Computed values

formula & symmetry & method & result \\
\hline
Ba2Co2As2N & P-1 & DFT (r2SCAN) & largest sphere-integrated spin magnetisation 1.45 μB \\
MnRh$_2$Zn & P4/mmm, No. 123 & DFT (r2SCAN) & largest sphere-integrated spin magnetisation 3.76 μB \\
CaIr(BO$_3$)$_2$ & R$\bar{3}$, No. 148 & DFT (r2SCAN) & largest sphere-integrated spin magnetisation 0.48 μB \\
Sc$_3$Mg$_2$In & P$\bar{3}$m1, No. 164 & DFT (r2SCAN) & largest sphere-integrated spin magnetisation 0.20 μB \\
TaMo$_2$O$_6$ & P4$_2$nm, No. 102 & r2SCAN+U & largest sphere-integrated spin magnetisation 1.69 μB; avg. spin splitting (VBM − 1 eV to VBM) 0.077 eV; splitting between spin-up and spin-down bands averaged over the bottom 1 eV of empty states 0.059 eV; energy difference E$_{non}$-AM − E$_{AM}$ between the most stable non-altermagnetic and altermagnetic orders 1.9 meV per magnetic atom \\
InGeIrO$_6$ & P$\bar{3}$1c, No. 163 & DFT (r2SCAN) & largest sphere-integrated spin magnetisation 0.76 μB \\
TiCoCuGa & F$\bar{4}$3m, No. 216 & DFT (r2SCAN) & largest sphere-integrated spin magnetisation 1.41 μB \\
MgCoP2O7 & C2 & r2SCAN+U & largest sphere-integrated spin magnetisation 2.64 μB \\
SrCu$_2$O$_3$ & Cmmm, No. 65 & DFT (r2SCAN) & largest sphere-integrated spin magnetisation 0.51 μB \\
HfFeSb & P$\bar{6}$2m, No. 189 & DFT (r2SCAN) & largest sphere-integrated spin magnetisation 2.40 μB \\
ZrTi2Ga2 & P4/mbm & DFT (r2SCAN) & largest sphere-integrated spin magnetisation 0.75 μB \\
FeRh4Ga5 & P4/mmm & DFT (r2SCAN) & largest sphere-integrated spin magnetisation 2.43 μB \\
Ce$_2$MgGe$_2$ & P4/mbm, No. 127 & DFT (r2SCAN) & largest sphere-integrated spin magnetisation 0.97 μB; energy difference E$_{non}$-AM − E$_{AM}$ between the most stable non-altermagnetic and altermagnetic orders -42 meV per magnetic atom \\
Mg6ZnVO8 & P4/mmm & r2SCAN+U & largest sphere-integrated spin magnetisation 2.21 μB \\
K$_3$Pa$_2$UN$_6$ & C2/m, No. 12 & DFT (r2SCAN) & largest sphere-integrated spin magnetisation 0.93 μB \\
CoRhIrPt & P4mm, No. 99 & DFT (r2SCAN) & largest sphere-integrated spin magnetisation 2.07 μB \\
Pa$_2$O$_2$Cl$_5$ & Cmmm, No. 65 & r2SCAN+rVV10 & largest sphere-integrated spin magnetisation 0.39 μB \\
MnPd$_6$Zn & P4/mmm, No. 123 & DFT (r2SCAN) & largest sphere-integrated spin magnetisation 4.13 μB \\
Li$_2$EuGeSe$_4$ & I$\bar{4}$2m, No. 121 & DFT (r2SCAN) & largest sphere-integrated spin magnetisation 6.90 μB \\
MnV2O6 & P-31m & r2SCAN+U & largest sphere-integrated spin magnetisation 4.06 μB \\
Y$_2$MnCuC & P4/mmm, No. 123 & DFT (r2SCAN) & largest sphere-integrated spin magnetisation 2.90 μB \\
(NH$_4$)$_2$VO(P$_2$O$_7$) & P4bm, No. 100 & r2SCAN+U+rVV10 & largest sphere-integrated spin magnetisation 0.71 μB; avg. spin splitting (VBM − 1 eV to VBM) 0.000 eV; splitting between spin-up and spin-down bands averaged over the bottom 1 eV of empty states 0.001 eV; energy difference E$_{non}$-AM − E$_{AM}$ between the most stable non-altermagnetic and altermagnetic orders 0.0 meV per magnetic atom \\
FeZn$_{15}$ & P$\bar{6}$m2, No. 187 & DFT (r2SCAN) & largest sphere-integrated spin magnetisation 2.71 μB \\
V4O5F7 & P1 & r2SCAN+U & largest sphere-integrated spin magnetisation 0.80 μB \\